Calculated properties

| formula | space group | system | method | electronic density of states near the Fermi level (within about 0.2 eV) [states/eV per atom] |
|---|---|---|---|---|
| InBi2Te4 | R-3m, rhombohedral | freestanding sheet, 2-layer stack | rVV10 | 0.501 |